Calculated properties

| Formula | Symmetry | Method | Volume [Å^3/atom] |
|---|---|---|---|
| Hf3ScAg4 | I4mm | r2SCAN+SOC | 19.4 |